Simulation summary

Ta3PdIr2 in P4/mmm by MACE-MPA-0 (machine-learned potential) (remark: without LO-TO splitting) => top zone-centre optical mode 181 cm-1
ordered Cd0.125Zn0.875S in P3m1 by HSE06 hybrid DFT => E_form -0.90 eV per atom
Ru5CoAl6 in Cmmm by r2SCAN meta-GGA => density of states N(E) averaged over approximately EF ± 0.4 eV 0.689 states/eV per atom
ErTi2Ga4 in I4/mmm by DFT (PBEsol) (remark: doubtful: the run may have ended in a false, metastable or unconverged electronic or spin state) => E_form -0.51 eV per atom